Computed values

reaction NiCp(NO)* → Ni(Cp)* + NO* on Si-terminated NiSi2(111) precovered with 2.6 N(CH3)2 per nm², A = 1.15 nm² | r2SCAN+rVV10//rev-vdW-DF2 (remark: the same calculation in rev-vdW-DF2 missed its lab check on clean surfaces' barriers; it binds differently on the clean surface) | change in apparent activation energy relative to the clean surface, both measured from the gas phase: 0.13 eV
bilayer of GaSe-type GaInS2 (S-Ga-In-S from the bottom) on SnS2 in AbC BccB stacking, site order bottom to top, uppercase = anion, coherently strained layers | HSE06 on r2SCAN+rVV10 geometries (remark: not checked against measurements) | E_VBM relative to the top-surface vacuum level, at k = Γ + 0.28(K − Γ): -7.123 eV | layer 1 character of the valence-band maximum (bottom layer = 1): 7 % | layer 2 character of the valence-band maximum (bottom layer = 1): 93 % | conduction band edge at M with respect to the vacuum level above the slab: -5.443 eV | proportion of the conduction-band-edge state localised in layer 1 from the bottom: 98 % | proportion of the conduction-band-edge state localised in layer 2 from the bottom: 2 %
amorphous InGaZnO4, reaction Ga-O + H2O → Ga-OH + H-O of one molecule with one Ga-O bond, at one 1.87 Å bond picked as typical, with the attacked Ga bonded to 5 O, and the leaving O to 1 Ga, 2 Zn and 1 In at angles of 103°, 106° and 131° to the bond, before the molecule comes | r2SCAN+rVV10 (remark: a learned potential made the glass) | Bader atomic charge Q of the attacked gallium centre: 1.92 e | atoms-in-molecules (AIM) net charge of the leaving oxygen: -1.30 e
rutile TiO2, substitutional palladium on the titanium site (Pd_Ti), charge +1, spin 1/2, about C1 symmetry, nucleus: Ti with 6 O at 1.80 to 2.16 Å, 2.16 Å from the atom with the most spin | HSE06 (remark: not checked against measurements; a lower, rearranged state exists; the sign means little, as η is near 1) | e²qQ/h of ⁴⁷Ti: -23.2 MHz | electric field gradient asymmetry parameter: 0.90
gas-phase reaction of Ti(CH3)Cl3 with (CH3)2NNH2 to form Ti(CH3N(CH3)NH)(CH3)Cl2 by proton transfer and HCl elimination | ωB97M-V//ωB97X-D3(BJ) | Eckart κ(T) for the highest transition state at T = 100 °C: 1 | Eckart κ(T) for the highest transition state at T = 200 °C: 1 | Eckart κ(T) for the highest transition state at T = 300 °C: 1 | Eckart κ(T) for the highest transition state at T = 400 °C: 1
Ru [P63/mmc], cobalt as a solute on the (0001) face, unreconstructed vicinal (01-19) surface with alternating A and B steps, mean terrace width 10.5 Å, Co substituting for an edge Ru atom of the close-packed B step (triangular microfacet), one Co per 8.1 Å of step length | RPBE on rescaled PBEsol geometries | Co magnetic moment: 1.5 μB
Ta2N [P-31m], Ca on Ta's site | r²SCAN (remark: not checked against measurements) | dissolution energy of Ca with elemental bulk Ca and Ta as reference states: 1.49 eV
wurtzite AlN [P63mc], Ge on Al's site next to a vacancy of N, charge +1, spin 1/2, about Cs symmetry, nucleus: N with 4 Al at 1.86 to 1.92 Å, 4.36 Å from the atom with the most spin, mean of 2 alike | HSE06 | ¹⁴N isotropic hyperfine coupling constant: 8.90 MHz | ¹⁴N anisotropic hyperfine constant b (A∥ = a + 2b): 1.26 MHz | ¹⁴N NQCC: 0.37 MHz | electric field gradient asymmetry parameter: 0.15 | net unpaired spin inside the atomic Voronoi polyhedron: 0.026 electrons | l = 0 projected spin population in the atom's PAW sphere: 0.003 electrons
TaCp(CO)4 adsorbed on N-terminated ε-TaN(10-11) | detailed balance with unit sticking on optB88-vdW//rev-vdW-DF2 (remark: the same calculation in rev-vdW-DF2 missed its lab check on binding energies) | common logarithm of the desorption rate coefficient k_des in s⁻¹ at 200 °C: -21.9 | common logarithm of the desorption rate coefficient k_des in s⁻¹ at 300 °C: -14.6 | common logarithm of the desorption rate coefficient k_des in s⁻¹ at 400 °C: -9.5
ZrPtGa [P-62m] | HSE06 (remark: not checked against measurements; the lattice has imaginary phonons at 295 K in one or more functionals) | total Fermi surface area, summed over both spins: 11.0 Å⁻² | average Fermi velocity: 6.93 ×10⁵ m/s | Fermi-level DOS per atom: 0.176 states/(eV atom)
aqueous conversion of [Fe(C7H4O3)(H2O)4]⁺ (octahedral, sextet, ligand bound by 1 carboxyl O and 1 phenolic O) to [Fe(C7H5O3)(OH)(H2O)3]⁺ (octahedral, sextet, ligand bound by 1 carboxyl O and 1 phenolic O, protonated at carboxyl O), balanced by liquid water; ligand, in any protonation state: salicylate | LC-ωPBE-D3(BJ)/SMD//B3LYP-D4 with no outer waters (remark: not checked against measurements) | standard Gibbs free energy change at 25 °C: 20.5 kJ mol⁻¹
rutile SnO2 [P42/mnm], substitutional carbon on the oxygen site (C_O), net spin moment: 1 μB for charge +5, 0 μB for charge +4, metastable defect configuration for charge +5 | DD-r2SCAN (remark: it has rearranged away from the named sites; one charge is never the lowest (negative U); the same atoms are lower as another defect; a lower electronic state was found; an unsure charge correction; such barriers missed their lab check, and real ones can be far lower) | Marcus barrier for electron capture in charge state +5: 0.14 eV | classical barrier for hole capture at charge state +4 (configuration-coordinate diagram): 0.05 eV | Marcus barrier for hole capture in charge state +4: 0.02 eV
2H-MoTe2 (P63/mmc) with a substitutional Ti_Mo density of 5.4×10²⁰ cm⁻³ (4.17% of the Mo sublattice), bulk, neutral dopants in a periodic supercell, pristine r2SCAN+rVV10 lattice constants, C2v site symmetry, SOC neglected | LAK on r2SCAN+rVV10 geometries (remark: not checked against measurements; another form is close in energy, and other methods may prefer it) | computed VBM-referenced mean energy of the in-gap impurity band (IB) for majority spin: 0.75 eV | computed onset of the in-gap majority-spin impurity band (VBM set to zero): 0.57 eV | computed energy above Ev of the top of the majority-spin impurity band in the band gap: 0.84 eV | majority-spin in-gap impurity band (IB) filling factor: 0.0 % | Ti contribution to the majority-spin impurity band in the band gap: 1 % | contribution of the atoms neighboring Ti to the majority-spin in-gap impurity band: 5 %
the reaction MoHCp2* → MoCp2* + H* on Si-terminated hexagonal MoSi2(10-11) | harmonic transition-state theory on rev-vdW-DF2 (remark: this method missed its lab check on barriers; the surface itself rearranges) | log10 of the forward rate coefficient in s⁻¹ at 200 °C: 10.3 | log10 of the forward rate coefficient in s⁻¹ at 300 °C: 10.9 | log10 of the forward rate coefficient in s⁻¹ at 400 °C: 11.2 | log10 of the reverse reaction rate per site in s⁻¹ at unit coverages and 300 °C: 4.2
Al2O3 on GaAs(001) with As termination, As atom (bonded to 1 As at 2.51 Å and 2 Ga at 2.52 to 2.56 Å; 0.0 Å from the defect's centre; 0.8 Å into the GaAs from the interface) at an As dangling bond (backed by two Ga) (charge +1; 0.8 Å into the GaAs from the interface) in a stack | HSE06 ΔSCF (remark: atoms' shifts narrowly missed their lab check; one small model of the interface) | As 3d binding energy shift with respect to the same atom without the defect: 0.32 eV
an O vacancy with added H near the interface of amorphous HfO2 on monolayer MoS2, 1.1 Å into the amorphous HfO2 from interface 1 | HSE06+D3(BJ) (remark: one site in one model; the defect moves or rebonds away from this site; a lower structure may be missing; the passivant doesn't stay bonded at the defect; includes a wider rearrangement of the stack; not checked against measurements) | passivation energy with atoms taken from or released to H2 molecules, EF at mid-gap of 1L MoS2 (negative exothermic): -1.32 eV